Simulation summary

We ran rVV10 on Cu2Sb2S5 (space group C2/m) and found that its bulk modulus is 37 GPa.

When a (11-20) thin film of PdAgSn2 (~10 Å thick, outermost Sn replaced by Bi) is calculated with HSEsol, the work function is 4.5 eV.

When B19′ TiPd(010) (6.8 Å thick film) is calculated with DFT-r2SCAN, the mean distance to the nearest neighbour is 2.652 Å, the distance between the film's outermost nuclei is 4.522 Å and the shortest distance between two atoms is 2.622 Å.

When the (101) surface of ZrV2Ga4 (space group I4/mmm) (8.0 Å film) is calculated with DFT (LDA), the work function is 4.8 eV.

We ran r2SCAN+rVV10 on a Pb_Al center in L21 ZrCo2Al (on 1 of 8 sublattice sites) and found that its density of states within about 0.4 eV of the Fermi level is 0.414 states/eV per atom, its spin polarisation near the Fermi level is 56.41 %, its net spin moment of the cell is 9.005 μB and its largest spin moment on one atom is 0.936 μB.

We ran HISS on the (010) surface of AlSb (space group Cm) (6.4 Å film) (remark: doubtful) and found that its density of states within about 0.2 eV of the Fermi level is 0.163 states/eV per atom.

When Cd substituting for Pu in PuBr3 (space group Cmcm) (1 in 6) is calculated with r2SCAN-L, the net spin moment of the cell is 24 μB and the largest spin moment on one atom is 4.905 μB.

We ran SevenNet-0 (machine-learned potential) on NiAgIn2 (space group Imm2, no. 44) and found that its volume is 19 Å³/atom.